r2SCAN meta-GGA predicts that the (010) surface of Al5O3N3 (Pmm2) (ending in AlN over O, from the bulk band edges) has an E_vac − E_VBM of 5.70 eV. r2SCAN meta-GGA predicts that the (001) surface of BaPuO3 (Pnma) (ending in 2 O over O, from the bulk band edges) has an E_vac − E_VBM of 3.76 eV. r2SCAN meta-GGA predicts that the (110) surface of YNbO2(SeO3)2 (Cmce) (ending in 3 O over 3 O and OSe, from the bulk band edges) has an E_vac − E_VBM of 7.34 eV. HSE06 hybrid DFT gives the (001) surface of Bi3SbS6 (P21/m) (ending in S over Bi, from the bulk band edges) an E_vac − E_VBM of 5.73 eV. r²SCAN+U predicts that a MgNi4O8(10-11) slab (R-3m, no. 166) (outermost layer 2 O, subsurface 2 Ni, from the bulk band edges) has an E_vac − E_VBM of 7.75 eV. HSE06 hybrid DFT gives the (10-10) surface of Ba3Ir(CN)3 (P63/m) (ending in N over Ba, from the bulk band edges) an E_vac − E_VBM of 2.20 eV. HSE06 hybrid DFT predicts that an ordered Hg0.5Cd0.5Se(101) slab (I-42d, no. 122) (outermost layer a half-occupied layer of Se, subsurface Hg, Se and Cd, from the bulk band edges) has an E_vac − E_VBM of 6.23 eV. r²SCAN+rVV10 gives an ordered BaTe0.5Se2.5(110) slab (Cm, no. 8) (outermost layer BaSe2, subsurface Te, from the bulk band edges) an E_vac − E_VBM of 4.49 eV. HSE06 hybrid DFT gives an AuCl4Cs(111) slab (C2/c, no. 15) (outermost layer Cl, subsurface Cl, Cl, Cl and Cs, from the bulk band edges) an E_vac − E_VBM of 8.10 eV. r2SCAN meta-GGA gives an AlCl4Li(100) slab (P21/c, no. 14) (outermost layer Cl, subsurface Cl and Al, from the bulk band edges) an E_vac − E_VBM of 8.97 eV. HSE06 hybrid DFT predicts that an α-Mg2O7V2(10-1) slab (P21/c, no. 14) (outermost layer O, subsurface O, O and MgV, from the bulk band edges) has an E_vac − E_VBM of 9.02 eV. r2SCAN meta-GGA gives a Ga2P4Sr3(001) slab (C2/c, no. 15) (outermost layer a half-occupied layer of Sr, subsurface GaP, from the bulk band edges) an E_vac − E_VBM of 3.55 eV. r2SCAN meta-GGA predicts that the (310) surface of Ga-1212 (Cu2GaO7PrSr2) (outermost layer Cu, subsurface Cu and Sr, from the bulk band edges) (remark: 4f levels left out) has an E_vac − E_VBM of 4.65 eV. HSE06 hybrid DFT gives a MnO4W(110) slab (P2/c, no. 13) (outermost layer O, subsurface O, from the bulk band edges) an E_vac − E_VBM of 7.97 eV. r²SCAN+rVV10 gives a BiSiTe3(11-26) slab (P-31m, no. 162) (outermost layer Te (out of BiSiTe3), subsurface Si0.5Te1.5 (out of BiSiTe3), BiSi0.5Te1.5 (out of BiSiTe3), BiSiTe2 (out of BiSiTe3) and BiSiTe3, from the bulk band edges) an E_vac − E_VBM of 5.02 eV. r²SCAN+rVV10 gives the (010) surface of UTe4Br5 (P-1) (ending in Br over Br, Br and Br, from the bulk band edges) an E_vac − E_VBM of 5.99 eV. r2SCAN meta-GGA predicts that a half-Heusler AlLiSi(311) slab (outermost layer a half-occupied layer of Li, subsurface Si, from the bulk band edges) has an E_vac − E_VBM of 4.23 eV. HSE06 hybrid DFT gives an AlBa2S4(001) slab (P-1, no. 2) (outermost layer Ba, subsurface S, from the bulk band edges) an E_vac − E_VBM of 4.24 eV. r²SCAN+rVV10 gives a rock-salt BaSe(110) slab (outermost layer a half-occupied layer of BaSe, subsurface BaSe, from the bulk band edges) an E_vac − E_VBM of 4.63 eV. In the lab, BaSe (cubic, Fm-3m) shows an ionisation energy of 4.7 eV (298 K, photoelectric threshold). HSE06 hybrid DFT predicts that the (10-11) surface of antarcticite (CaCl2·6H2O) (outermost layer H, subsurface H, O and H, from the bulk band edges) has an E_vac − E_VBM of 7.59 eV. r²SCAN+U gives the (0001) surface of MnInGaF6 (P312) (ending in half a plane of In over 3 F, from the bulk band edges) an E_vac − E_VBM of 5.99 eV. r2SCAN meta-GGA predicts that an AgDySe2(001) slab (P212121, no. 19) (outermost layer Se, subsurface DyAg, Se and Se, from the bulk band edges) (remark: 4f levels left out) has an E_vac − E_VBM of 5.97 eV. r2SCAN meta-GGA predicts that the (100) surface of CaTaO2N (Pmc21) (ending in O over Ta, from the bulk band edges) has an E_vac − E_VBM of 5.59 eV. HSE06 hybrid DFT predicts that the (103) surface of MgMn2Se3 (Immm) (ending in MgMn2Se3 over MgMn2Se3, from the bulk band edges) has an E_vac − E_VBM of 5.17 eV. r²SCAN+rVV10 gives a SeSr3Te2(10-10) slab (P-3m1, no. 164) (outermost layer Sr (out of SrTe), subsurface Te (out of SrTe) and SrSe, from the bulk band edges) an E_vac − E_VBM of 3.00 eV. r²SCAN+rVV10 gives a F12Sb2Zn(011) slab (P-1, no. 2) (outermost layer F, subsurface F and F, from the bulk band edges) an E_vac − E_VBM of 11.29 eV. r²SCAN+rVV10 predicts that an ordered In0.875Ga0.125P(110) slab (F-43m, no. 216) (outermost layer In3GaP4, subsurface P, from the bulk band edges) has an E_vac − E_VBM of 5.45 eV. HSE06 hybrid DFT predicts that a Cu2C3N3H5I2(-111) slab (P-1, no. 2) (outermost layer HI, subsurface H, from the bulk band edges) has an E_vac − E_VBM of 5.66 eV. r²SCAN+U gives the (11-20) surface of Co2ScSnO6 (R3) (ending in 2 O over O, from the bulk band edges) an E_vac − E_VBM of 7.11 eV. HSE06 hybrid DFT gives a MgMo2O7(100) slab (P21/c, no. 14) (outermost layer O, subsurface O and Mo, from the bulk band edges) an E_vac − E_VBM of 10.43 eV. r2SCAN meta-GGA predicts that a LaO3Y(101) slab (Ibca, no. 73) (outermost layer YO2, subsurface O, from the bulk band edges) has an E_vac − E_VBM of 4.71 eV. HSE06 hybrid DFT gives an O2Si(100) slab (I-43m, no. 217) (outermost layer a half-occupied layer of O, subsurface O, from the bulk band edges) an E_vac − E_VBM of 10.96 eV. Experimentally, O2Si (amorphous) has an ionisation energy of 9.4 eV.